Computed values

crystal & space group & functional & result \\
\hline
monoclinic rubidium niobium selenide RbNb$_3$Se$_3$(001) surface & #11 & r2SCAN meta-GGA & vacuum work function 3.25 eV \\
triclinic cesium nickel oxide Cs$_3$NiO$_3$ & #2 & r2SCAN+U & volume 24.2 Å³/atom \\